r²SCAN run on titanite-type CaSi2O5 (space group C2/c) finished: root-mean-square displacement of Ca along one axis at 298 K = 0.075 angstrom, root-mean-square displacement of Si along one axis at 298 K = 0.054 angstrom, root-mean-square displacement of O along one axis at 298 K = 0.068 angstrom
r²SCAN run on orthorhombic O4 Sc2 Sr1 (space group Pnma, #62) finished: r.m.s. amplitude of vibration of strontium parallel to the a axis at 298 K = 0.069 angstrom, rms vibrational amplitude of Sr in the b direction at 298 K = 0.065 angstrom, r.m.s. amplitude of thermal vibration of Sr along the c-axis at T = 298 K = 0.074 angstrom, r.m.s. amplitude of vibration of scandium parallel to the a axis at 298 K = 0.065 angstrom, rms vibrational amplitude of Sc in the b direction at 298 K = 0.061 angstrom, r.m.s. amplitude of thermal vibration of Sc along the c-axis at T = 298 K = 0.062 angstrom